DFT results

We ran DD-PBE0 on HSE06 geometries on a pair made of a La-on-Hf substitution and a F-on-O substitution in monoclinic HfO2 (No. 14) (charge +1, spin 1/2, on the O site with 3 Hf at a mean 2.08 Å, about C1 symmetry) and found that its summed spin population Σρ(F) is 0.00 electrons, its summed spin population Σρ(Hf) is -0.03 electrons, its summed spin population Σρ(La) is 0.03 electrons and its summed spin population Σρ(O) is 1.00 electrons.